| crystal | theory | remark | effective gate work function φm,eff [eV] |
|---|---|---|---|
| crystalline HfYN2 on amorphous HfSiO4 | DFT-r2SCAN | a learned potential made the glass; this method failed its lab check | 3.667 |
| In3Tc on amorphous HfO2 | DFT-r2SCAN | a learned potential made the glass; this method failed a lab check: effective work function on HfO₂ | 3.874 |